formula	symmetry	system	functional	result
Ir1 K3 Rh2 Se6	C2/m, #12	193Ir Mössbauer parameters	r2SCAN meta-GGA	isomer shift (IS) at the Ir site relative to Ir metal -1.05 mm/s
Ag1 S2 Y1	Pnma, #62	-	r2SCAN meta-GGA	average Ag Bader charge 0.35 e; average Y Bader charge 2.03 e; average S Bader charge -1.19 e
Bi2 Hf3 Ir1 Zr3	P-62m, #189	-	r2SCAN meta-GGA	Bi 6s orbital occupancy per atom 1.6; occupied Bi 6s band centre relative to E_F -11.88 eV; Bi 6p orbital occupancy per atom 3.6; occupied Bi 6p band centre relative to E_F -3.65 eV
Al1 Co1 Cu1 Ni1	F-43m, #216	-	r2SCAN meta-GGA	plasma frequency 4.87 eV; rms electron group velocity at E_F 5.17 ×10⁵ m/s; ρλ 11.2 ×10⁻¹⁶ Ω m²
B2 ScPt	-	-	r2SCAN meta-GGA	g(E_F) 0.54 per eV per atom
Br4 Cl2 Re1 Tl2	C2/m, #12	-	r2SCAN+rVV10	average volume per atom 28.4 Å^3/atom
Na2 Np1 S6 Sr3	C2/m, #12	-	r2SCAN+rVV10	density of states effective mass for electrons 9.1 m_0; effective conduction band density of states (300 K) 6.9e+20 cm⁻³; CB1–CB2 separation within the CBM spin channel 0.03 eV; hole effective mass m_p* 9.8 m_0; valence-band density-of-states effective mass 11 m_0; effective density of states for holes at room temperature 8.9e+20 cm⁻³
F4 In1 K1	Pnma, #62	-	r2SCAN meta-GGA	energy separation between the two highest valence bands 0.00 eV
Ba1 Fe1 Mg30 O32	P4/mmm, #123	-	r2SCAN+U	average volume per atom 9.8 Å^3/atom
Bi1 C2 Ge1 Hf4	P-6m2, #187	-	r2SCAN meta-GGA	g(E_F) 0.40 per eV per atom
Ca2CuGe	P21/m	-	r2SCAN meta-GGA	C46 0.4 GPa
La1 O4 P1	Pnma, #62	-	r2SCAN meta-GGA	mean atoms-in-molecules (AIM) basin volume for La 18.2 Å^3; mean atoms-in-molecules (AIM) basin volume for P 2.8 Å^3; mean atoms-in-molecules (AIM) basin volume for O 16.3 Å^3
Ti2MnCoPt2Al2	P-4m2	-	r2SCAN meta-GGA	closest Co–Al contact distance 2.61 Å; closest Pt–Al contact distance 2.61 Å; closest Ti–Mn contact distance 2.61 Å; closest Ti–Pt contact distance 2.61 Å
Cu6 Ge1 Ni1 S8	F-43m, #216	-	r2SCAN meta-GGA	Ni magnetic moment 0.74 μB
Al2 La8 Ru1	C2/m, #12	99Ru Mössbauer parameters	r2SCAN meta-GGA	isomer shift (IS) at the Ru site relative to Ru metal 0.14 mm/s; Ru quadrupole coupling constant 0.82 mm/s; electric field gradient V_zz at Ru 10.6 ×10²¹ V/m²; EFG asymmetry parameter η at the Ru site 0.16
Hf1 Ir2 Ti1 Y1	I-4m2, #119	-	r2SCAN meta-GGA	electric field gradient V_zz at Y 4.46 ×10²¹ V/m²; EFG asymmetry parameter η at the Y site 0.00; electric field gradient V_zz at Hf 16.4 ×10²¹ V/m²; EFG asymmetry parameter η at the Hf site 0.00; Hf quadrupolar coupling constant C_Q (absolute value) 1335 MHz; highest nuclear quadrupole resonance frequency of hafnium 286 MHz